DFT results

Calculations on FC6H4NH2 adsorbed on amorphous Si3N4 surface with 4.3 NH2 nm⁻² and 4.3 NH nm⁻² (1.16 nm² cell) with ωB97M-V//r2SCAN+rVV10 (remark: not checked against measurements; one patch of a glass that a learned potential made; the reference surface relaxed to a lower form; the slab has a lower form) yield a ΔE_ads for the molecularly adsorbed state (negative = stable) of -0.91 eV. With ωB97M-V//r2SCAN+rVV10, we obtain for methoxo(methyl)bis(methylcyclopentadienyl)hafnium adsorbed on a full inhibitor layer of trimethoxy(propyl)silane (bound by Si(nPr)(OMe)3 + H* → SiC5H13O2* + CH4O; 2.5 per nm²), less one molecule per cell, on a-HfO2 with a surface OH coverage of 6.7 per nm² (1.19 nm² cell) (remark: not checked against measurements; one patch of a glass that a learned potential made) a ΔE_ads for the molecularly adsorbed state (negative = stable) of -1.27 eV. With r2SCAN+rVV10, we obtain for bis(ethylcyclopentadienyl)ruthenium adsorbed on a full inhibitor layer of ethanethiol (bound by EtSH → C2H5S* + ½ H2; 6.3 per nm²), less one molecule per cell, on bare Ru(0001) surface (1.57 nm² cell) (remark: not checked against measurements) a ΔE_ads for the molecularly adsorbed state (negative = stable) of -0.66 eV. With ωB97M-V//r2SCAN+rVV10, we obtain for bis(ethylcyclopentadienyl)ruthenium adsorbed on a full inhibitor layer of (dimethylamino)trimethylsilane (bound by SiMe3(NMe2) + H* → SiC3H9* + C2H7N; 2.8 per nm²), less one molecule per cell, on amorphous SiO2 with 4.1 OH per nm² (1.45 nm² cell) (remark: not checked against measurements; one patch of a glass that a learned potential made; the slab has a lower form) a ΔE_ads for the molecularly adsorbed state (negative = stable) of -0.88 eV. With ωB97M-V//r2SCAN+rVV10, we obtain for MoO2Cl2 adsorbed on a full inhibitor layer of trichloro(propyl)silane (bound by Si(nPr)Cl3 + H* → SiC3H7Cl2* + HCl; 2.7 per nm²), less one molecule per cell, on amorphous Al2O3 with 7.2 OH per nm² (1.11 nm² cell) (remark: not checked against measurements; one patch of a glass that a learned potential made; the slab has a lower form) a ΔE_ads for the molecularly adsorbed state (negative = stable) of -1.13 eV. With optB88-vdW//r2SCAN+rVV10, we obtain for tetrakis(dimethylamido)hafnium adsorbed on a full inhibitor layer of (dimethylamino)trimethylsilane (bound by SiMe3(NMe2) → SiC5H14N* + ½ H2; 2.0 per nm²), less one molecule per cell, on bare W(110) surface (1.48 nm² cell) (remark: not checked against measurements) a ΔE_ads for the molecularly adsorbed state (negative = stable) of -1.86 eV. With RPBE//r2SCAN+rVV10, we obtain for bis(ethylcyclopentadienyl)ruthenium adsorbed on TiN(111) surface with a full O monolayer at bulk-continuation N sites, one in three O present as O-H (0.93 nm² cell) (remark: not checked against measurements; crowded by its periodic images) a ΔE_ads for the molecularly adsorbed state (negative = stable) of 0.26 eV.